First-principles data

Task: estimate the HISS result for chlorine substituting for oxygen in amorphous InGaZnO$_{4}$ with a low density of 5.53 g/cm³ (oxygen position formerly bound to four indium atoms at 2.14, 2.18, 2.25 and 2.26 Å, Fermi level at the bottom of the conduction band, relative to half a molecule each of Cl$_{2}$ and O$_{2}$) (remark: a learned potential made the glass; not checked against measurements; one site in one model; the ion has left its site, so it's more like an interstitial near a neutral vacancy).
Answer: defect formation energy, q = -1 1.68 eV

Q: What does transition-state theory on rev-vdW-DF2//r2SCAN+rVV10 give for the reaction O-SiCl3* + NH3 → O-SiCl2(NH2)* + HCl (co-reactant's ligand exchange; following O-H* + SiCl4 → O-SiCl3* + HCl; the grafted Si is bonded to one O of the surface) on α-cristobalite SiO$_{2}$(101) surface with a single-silanol density of 4.9 nm⁻² (1.63 nm² surface cell) (remark: r2SCAN+rVV10 missed its lab check on barriers; the products lie above the transition state)?
A: The log10(rate/s⁻¹) per free site from the gas at 1 Torr, 100 °C is 2.8, the log10(rate/s⁻¹) per free site from the gas at 1 Torr, 200 °C is 2.9, the log10(rate/s⁻¹) per free site from the gas at 1 Torr, 300 °C is 2.9, the log10(rate/s⁻¹) per free site from the gas at 1 Torr, 400 °C is 3.0, the log k (base 10, s⁻¹) referenced to the adsorbed state, T = 100 °C is 4.6 and the log k (base 10, s⁻¹) referenced to the adsorbed state, T = 200 °C is 6.4.